Calculated properties

LDA gives Al3Ga3N2P4 (No. 8) ((010) in-plane biaxial strain of -0.8%) a first-shell P bond distance (max.) of 2.414 Å and an out-of-plane strain ε_⊥ for the (010) orientation of 0.639 %.